Compound, Space group, System, Method, Remark, Surface energy γ [J/m^2]
NaScTe2(10-11) surface, "R-3m, no. 166", -, r2SCAN, -, 0.44
Ba5In6O14(001) surface, "Cmc21, no. 36", -, r2SCAN, -, 0.74
InB3O6(111) surface, "C2, no. 5", -, r2SCAN, -, 0.59
Ag3O, P-31m, (20-21) surface, r2SCAN, -, 0.96
Heusler ScPd2Al(110) surface, -, -, r2SCAN, -, 1.37
PrAg2In, Fm-3m, (211) surface, r2SCAN, -, 1.06
Ta2Co6B(311) surface, "Fm-3m, no. 225", -, r2SCAN, -, 2.90
ScFeCo2(02-21) surface, "R-3m, no. 166", -, r2SCAN, -, 2.23
Sr2PtAs2, C2/m, (20-1) surface, r2SCAN, -, 0.57
CdZn3Te4(110) surface, "I-42m, no. 121", -, r2SCAN, -, 0.30
KSmB12(100) surface, "Fm-3m, no. 225", -, r2SCAN, -, 2.56
Ag4Zn3(001) surface, "I4/mmm, no. 139", -, r2SCAN, -, 0.97
Zr3SiC(130) surface, "Cmcm, no. 63", -, r2SCAN, -, 1.81
arsenic monosulfide (As4S4), "C2/c, no. 15", (100) face, r2SCAN+rVV10, -, 0.17
Ag2P3(001) surface, "C2/m, no. 12", -, r2SCAN, -, 0.71
PbIn2Te4(001) surface, "Cccm, no. 66", -, r2SCAN+rVV10, -, 0.31
BaGaGe(10-14) surface, "P63/mmc, no. 194", -, r2SCAN+rVV10, -, 0.65
SbTe5, P2/m, (111) surface, r2SCAN+rVV10, -, 0.30
Heusler Co2FeGe(111) surface, -, -, r2SCAN, -, 2.36
stannite-type Cu2CdSnTe4(001) surface, -, -, r2SCAN+rVV10, may be polar, 0.90
copper(I) arsenide (Cu3As), "Pm-3m, no. 221", (211) face, r2SCAN, -, 0.90
BiGaTeO6(0001) surface, "P312, no. 149", -, PBEsol, -, 0.74
Ti3B3N, Cmcm, (010) surface, r2SCAN, -, 2.10
vanadyl arsenate (VO(AsO4)), "Cc, no. 9", (110) face, r2SCAN, may be polar, 0.76
CaLaMgTaO6(111) surface, "P21, no. 4", -, r2SCAN, -, 1.36
CdMoN2(0001) surface, "P63/mmc, no. 194", -, r2SCAN, -, 0.79
In6WO12(0001) surface, "R-3, no. 148", -, r2SCAN, -, 0.78
Mg4Te3Se, Pmn21, (120) surface, r2SCAN+rVV10, -, 0.47
Hg2ZnTe3(010) surface, "Cc, no. 9", -, r2SCAN+rVV10, -, 0.30
Fe3Co4Al(113) surface, "P4/mmm, no. 123", -, r2SCAN, -, 2.80
Ti4Ge3Si(100) surface, "P21/m, no. 11", -, r2SCAN, -, 1.49
Zr3ZnN, Cmcm, (011) surface, r2SCAN, -, 1.86